First-principles data

AlInMnNi (P4/mmm), +3% biaxial strain in the (001) plane / DFT (PBE) / strain normal to the (001) plane: -3.462 %
C14 Fe2Sc / DFT (PBEsol) / calculated band gap: 0.00 eV